Calculations on Tl4HfTe4 (R-3, No. 148) with r2SCAN+rVV10 yield a bandgap calculated with spin–orbit coupling (SOC) of 0.42 eV.

Calculations on K4PaNb3O12 (Im-3m) with HSE06 hybrid DFT yield a bandgap calculated with spin–orbit coupling (SOC) of 3.39 eV.

With r2SCAN meta-GGA, we obtain for Ti5Ni4Ir (P4/mmm, No. 123) a bandgap calculated with spin–orbit coupling (SOC) of 0.00 eV.

Calculations on Hf4AuGeN2 (P-6m2, No. 187) with r2SCAN meta-GGA yield a bandgap calculated with spin–orbit coupling (SOC) of 0.00 eV.

With r2SCAN+rVV10, we obtain for AgBi2SnS5 (Cmc2_1, No. 36) a bandgap calculated with spin–orbit coupling (SOC) of 0.00 eV.

Calculations on RhPt3 (P4/mmm, No. 123) with r2SCAN meta-GGA yield a bandgap calculated with spin–orbit coupling (SOC) of 0.00 eV.

Calculations on HfTiRh6 (P4/mmm, No. 123) with r2SCAN meta-GGA yield a bandgap calculated with spin–orbit coupling (SOC) of 0.00 eV.

Calculations on BaMn2Am2O7 (I4/mmm, No. 139) with r2SCAN+U yield a bandgap calculated with spin–orbit coupling (SOC) of 0.00 eV.

With r2SCAN meta-GGA, we obtain for TaVSn (I4mm, No. 107) a bandgap calculated with spin–orbit coupling (SOC) of 0.00 eV.

With r2SCAN meta-GGA, we obtain for Y2Au6Al3 (R-3c) a bandgap calculated with spin–orbit coupling (SOC) of 0.00 eV.

Calculations on Nb2PtS6 (C2/m, No. 12) with HSE06 hybrid DFT yield a bandgap calculated with spin–orbit coupling (SOC) of 0.00 eV.

Calculations on Y3HfAs4 (Cmmm, No. 65) with r2SCAN meta-GGA yield a bandgap calculated with spin–orbit coupling (SOC) of 0.00 eV.

Calculations on Au4GaBi5 (C2/m, No. 12) with r2SCAN+rVV10 yield a bandgap calculated with spin–orbit coupling (SOC) of 0.00 eV.

With HSE06 hybrid DFT, we obtain for WMoTe4 (Cm, No. 8) a bandgap calculated with spin–orbit coupling (SOC) of 0.00 eV.

With r2SCAN meta-GGA, we obtain for Fe3Rh4Sn (P4/mmm, No. 123) a bandgap calculated with spin–orbit coupling (SOC) of 0.00 eV.

With HSE06 hybrid DFT, we obtain for SrRuOsP2 (I-4m2, No. 119) a bandgap calculated with spin–orbit coupling (SOC) of 0.00 eV.